DFT results

formula, case, theory, remark, result
restructured C54 TiSi2(001) with 15.3 S nm⁻² adsorbed on the initially bare surface, 1.57 nm² cell, r2SCAN+rVV10, "a rebuilt layer, which a real surface needn't reach", "⟨q_Bader⟩ before modification, surface Ti sites taking up 1 added S 1.29 e; mean Bader charge of surface Ti bonded to 1 added S, after modification 1.34 e; initial mean bond distance to back-bonded Si neighbours, intact bonds, for surface Ti that takes up 1 added S 2.713 angstrom; mean Ti–Si back-bond length after modification, intact back bonds of surface Ti bonded to 1 added S 2.733 angstrom"
"In0.5Ga0.5As(110) surface carrying 2.7 adsorbed chlorine atoms per nm², with no adsorbates beforehand", 1.46 nm² cell, r2SCAN+rVV10, "a rebuilt layer, which a real surface needn't reach; the alloy is an ordered stand-in", "mean net Bader charge before modification, lifted surface In atoms bonded to 2 added Cl atoms 0.74 e; final mean Bader charge on lifted surface In with 2 bonds to added Cl 1.18 e; average length on the unmodified surface of the back bonds to As that stay intact, for surface In later lifted and bonded to 2 added Cl 2.603 angstrom; average post-modification In–As bond distance over the unbroken backbonds of lifted surface In coordinated to 2 added Cl 2.652 angstrom"
"initially bare Ge(100), with buckled dimers (p(2×2)), after adsorbing 12.5 I per nm²", 1.28 nm² cell, r2SCAN+rVV10, "a lower structure may exist; a rebuilt layer, which a real surface needn't reach", "mean net Bader charge before modification, lifted surface Ge atoms bonded to 2 added I atoms 0.06 e; final mean Bader charge on lifted surface Ge with 2 bonds to added I 0.50 e; average length of the intact Ge–Ge back bonds before surface modification, for a lifted surface Ge that binds 2 added I 2.531 angstrom; ⟨d_Ge–Ge⟩ of intact back bonds on the modified surface (lifted surface Ge bearing 2 added I) 2.606 angstrom"
H-covered 4H-SiC(000-1) face (H:C = 1:1 in the top layer) after 12.2 H per nm² are replaced by I, 0.98 nm² cell, r2SCAN+rVV10, "a rebuilt layer, which a real surface needn't reach; on the hexagonally stacked one of this polytype's two terraces", "mean net Bader charge before modification, lifted surface Si atoms bonded to 3 added I atoms 2.91 e; final mean Bader charge on lifted surface Si with 3 bonds to added I 2.31 e; average length on the unmodified surface of the back bonds to C that stay intact, for surface Si later lifted and bonded to 3 added I 1.873 angstrom; average post-modification Si–C bond distance over the unbroken backbonds of lifted surface Si coordinated to 3 added I 1.730 angstrom"
"GaN(10-10) (one OH per top Ga, one H per top N) after HCl adsorption of 8.1 nm⁻²", 0.99 nm² cell, r2SCAN+rVV10, "a rebuilt layer, which a real surface needn't reach", "⟨q_Bader⟩ before modification, surface O sites taking up 1 added H -1.26 e; mean Bader charge of surface O bonded to 1 added H, after modification -1.24 e"
"initially bare Rh(111), after adsorbing 12.1 Br per nm²", 0.75 nm² cell, r2SCAN+rVV10, "a rebuilt layer, which a real surface needn't reach; r2SCAN+rVV10's magnetism here may be an artefact", "⟨q_Bader⟩ before modification, surface Rh sites taking up 1 added Br -0.05 e; mean Bader charge of surface Rh bonded to 1 added Br, after modification 0.12 e; pre-modification average Rh–Rh back-bond distance (bonds that remain unbroken) at surface Rh sites that bind 1 added Br 2.668 angstrom; mean Rh–Rh back-bond length after modification, intact back bonds of surface Rh bonded to 1 added Br 2.667 angstrom"
"O-covered Ir(111) at a coverage of 23.6 O atoms/nm², starting from the clean surface", 0.76 nm² cell, r2SCAN+rVV10, "a rebuilt layer, which a real surface needn't reach; r2SCAN+rVV10's magnetism here may be an artefact", "mean net Bader charge before modification, lifted surface Ir atoms bonded to 4 added O atoms -0.07 e; final mean Bader charge on lifted surface Ir with 4 bonds to added O 1.40 e; average length of the intact Ir–Ir back bonds before surface modification, for a lifted surface Ir that binds 4 added O 2.711 angstrom; ⟨d_Ir–Ir⟩ of intact back bonds on the modified surface (lifted surface Ir bearing 4 added O) 2.766 angstrom"
"restructured α-cristobalite-phase SiO2(101) with NH2 present, after adsorbing 0.6 HF per square nanometre", 1.63 nm² cell, r2SCAN+rVV10, "the surface is metastable, as it has a lower form", "mean net Bader charge before modification, lifted surface N atoms bonded to 1 added H atoms -1.60 e; final mean Bader charge on lifted surface N with 1 bonds to added H -1.10 e"
"HCl/hydroxylated m-ZrO2(-111), θ(HCl) = 0.8 nm⁻², bridging OH before adsorption 4.5 nm⁻²", 1.33 nm² cell, r2SCAN+rVV10, "a rebuilt layer, which a real surface needn't reach", "⟨q_Bader⟩ before modification, surface O sites taking up 1 added H -1.26 e; mean Bader charge of surface O bonded to 1 added H, after modification -1.25 e"
"hydroxylated h-La2O3(0001) (rearranged, surface OH) after OH → Br substitution at 7.5 nm⁻²", 1.20 nm² cell, r2SCAN+rVV10, "a rebuilt layer, which a real surface needn't reach", "mean net Bader charge before modification, lifted surface La atoms bonded to 2 added Br atoms 2.16 e; final mean Bader charge on lifted surface La with 2 bonds to added Br 2.16 e; average length on the unmodified surface of the back bonds to O that stay intact, for surface La later lifted and bonded to 2 added Br 2.468 angstrom; average post-modification La–O bond distance over the unbroken backbonds of lifted surface La coordinated to 2 added Br 2.379 angstrom"
"W(110) precovered with 0.5 ML O in threefold hollow sites (2×1), with 21.2 F/nm² then adsorbed", 1.13 nm² cell, r2SCAN+rVV10, "a rebuilt layer, which a real surface needn't reach", "mean net Bader charge before modification, lifted surface W atoms bonded to 5 added F atoms 0.51 e; final mean Bader charge on lifted surface W with 5 bonds to added F 3.45 e; average length on the unmodified surface of the back bonds to O that stay intact, for surface W later lifted and bonded to 5 added F 2.042 angstrom; average post-modification W–O bond distance over the unbroken backbonds of lifted surface W coordinated to 5 added F 1.892 angstrom"
pristine CoSi2(111) slab with Si-Co-Si trilayer termination after O adsorption at 16.4 per nm², 1.10 nm² cell, r2SCAN+rVV10, "a rebuilt layer, which a real surface needn't reach; the slab may be too thin", "mean net Bader charge before modification, lifted surface Si atoms bonded to 4 added O atoms 0.46 e; final mean Bader charge on lifted surface Si with 4 bonds to added O 3.34 e"
"H-passivated Si(111) slab, one H per top Si atom, with 5.2 HF per square nanometre adsorbed on it", 1.15 nm² cell, r2SCAN+rVV10, "a rebuilt layer, which a real surface needn't reach", "⟨q_Bader⟩ before modification, surface Si sites taking up 1 added H 0.45 e"
initially clean anatase TiO2(101) after adsorption of 7.8 HCl/nm², 1.16 nm² cell, r2SCAN+rVV10, "a rebuilt layer, which a real surface needn't reach", "mean net Bader charge before modification, lifted surface O atoms bonded to 2 added H atoms -1.04 e; final mean Bader charge on lifted surface O with 2 bonds to added H -1.20 e"
initially clean rutile SnO2(110) with 0.8 adsorbed HBr molecules per nm², 1.29 nm² cell, r2SCAN+rVV10, sensitive to the slab's thickness, "⟨q_Bader⟩ before modification, surface Sn sites taking up 1 added Br 2.53 e; mean Bader charge of surface Sn bonded to 1 added Br, after modification 2.46 e; initial mean bond distance to back-bonded O neighbours, intact bonds, for surface Sn that takes up 1 added Br 2.035 angstrom; mean Sn–O back-bond length after modification, intact back bonds of surface Sn bonded to 1 added Br 2.088 angstrom"
"F-terminated rutile GeO2(110) (terminal fluorine 5.6 nm⁻², bridging fluorine 5.6 nm⁻²) with HF then adsorbed at a coverage of 3.7 nm⁻²", 1.07 nm² cell, r2SCAN+rVV10, "a rebuilt layer, which a real surface needn't reach; sensitive to the slab's thickness", "⟨q_Bader⟩ before modification, surface O sites taking up 1 added H -1.30 e; mean Bader charge of surface O bonded to 1 added H, after modification -1.28 e; initial mean bond distance to back-bonded Ge neighbours, intact bonds, for surface O that takes up 1 added H 1.898 angstrom; mean O–Ge back-bond length after modification, intact back bonds of surface O bonded to 1 added H 1.895 angstrom"
"TiO2-terminated (001) face of tetragonal SrTiO3, bare to begin with, after each of 5.0 O per nm² is replaced by 2 Br", 1.21 nm² cell, r2SCAN+rVV10, "a rebuilt layer, which a real surface needn't reach", "mean net Bader charge before modification, lifted surface Sr atoms bonded to 5 added Br atoms 1.62 e; final mean Bader charge on lifted surface Sr with 5 bonds to added Br 1.62 e; average length on the unmodified surface of the back bonds to O that stay intact, for surface Sr later lifted and bonded to 5 added Br 2.656 angstrom; average post-modification Sr–O bond distance over the unbroken backbonds of lifted surface Sr coordinated to 5 added Br 2.580 angstrom"
"TiN(100) surface carrying 16.8 adsorbed sulfur atoms per nm², with no adsorbates beforehand", 0.71 nm² cell, r2SCAN+rVV10, "a rebuilt layer, which a real surface needn't reach; the slab may be too thin", "mean net Bader charge before modification, lifted surface N atoms bonded to 1 added S atoms -1.78 e; final mean Bader charge on lifted surface N with 1 bonds to added S -1.35 e; average length on the unmodified surface of the back bonds to Ti that stay intact, for surface N later lifted and bonded to 1 added S 2.118 angstrom; average post-modification N–Ti bond distance over the unbroken backbonds of lifted surface N coordinated to 1 added S 2.013 angstrom"
"initially bare α-Al2O3(1-102), after adsorbing 12.3 HF per nm²", 1.22 nm² cell, r2SCAN+rVV10, "a rebuilt layer, which a real surface needn't reach", "mean net Bader charge before modification, lifted surface O atoms bonded to 2 added H atoms -1.70 e; final mean Bader charge on lifted surface O with 2 bonds to added H -1.19 e"
"InP(110) surface carrying 10.9 adsorbed bromine atoms per nm², with no adsorbates beforehand", 1.47 nm² cell, r2SCAN+rVV10, "a rebuilt layer, which a real surface needn't reach", "mean net Bader charge before modification, lifted surface In atoms bonded to 2 added Br atoms 0.87 e; final mean Bader charge on lifted surface In with 2 bonds to added Br 1.19 e; average length on the unmodified surface of the back bonds to P that stay intact, for surface In later lifted and bonded to 2 added Br 2.509 angstrom; average post-modification In–P bond distance over the unbroken backbonds of lifted surface In coordinated to 2 added Br 2.589 angstrom"
"initially bare β-Si3N4(10-10), after adsorbing 13.6 H per nm²", 1.32 nm² cell, r2SCAN+rVV10, "a rebuilt layer, which a real surface needn't reach", "mean net Bader charge before modification, lifted surface Si atoms bonded to 2 added H atoms 3.11 e; final mean Bader charge on lifted surface Si with 2 bonds to added H 3.02 e; average length on the unmodified surface of the back bonds to N that stay intact, for surface Si later lifted and bonded to 2 added H 1.694 angstrom; average post-modification Si–N bond distance over the unbroken backbonds of lifted surface Si coordinated to 2 added H 1.746 angstrom"
"H-covered Co(0001) at a coverage of 14.3 H atoms/nm², starting from the clean surface", 0.63 nm² cell, r2SCAN+rVV10, -, "⟨q_Bader⟩ before modification, surface Co sites taking up 2 added H -0.02 e; mean Bader charge of surface Co bonded to 2 added H, after modification 0.22 e; pre-modification average Co–Co back-bond distance (bonds that remain unbroken) at surface Co sites that bind 2 added H 2.442 angstrom; mean Co–Co back-bond length after modification, intact back bonds of surface Co bonded to 2 added H 2.451 angstrom"
"GaAs(110) surface carrying 4.4 adsorbed bromine atoms per nm², with no adsorbates beforehand", 1.35 nm² cell, r2SCAN+rVV10, "a rebuilt layer, which a real surface needn't reach", "⟨q_Bader⟩ before modification, surface Ga sites taking up 1 added Br 0.70 e; mean Bader charge of surface Ga bonded to 1 added Br, after modification 0.94 e; initial mean bond distance to back-bonded As neighbours, intact bonds, for surface Ga that takes up 1 added Br 2.438 angstrom; mean Ga–As back-bond length after modification, intact back bonds of surface Ga bonded to 1 added Br 2.471 angstrom"
"Cl-covered Ta(110) at a coverage of 3.3 Cl atoms/nm², starting from the clean surface", 0.92 nm² cell, r2SCAN+rVV10, -, "⟨q_Bader⟩ before modification, surface Ta sites taking up 1 added Cl -0.12 e; mean Bader charge of surface Ta bonded to 1 added Cl, after modification 0.09 e; pre-modification average Ta–Ta back-bond distance (bonds that remain unbroken) at surface Ta sites that bind 1 added Cl 2.825 angstrom; mean Ta–Ta back-bond length after modification, intact back bonds of surface Ta bonded to 1 added Cl 2.840 angstrom"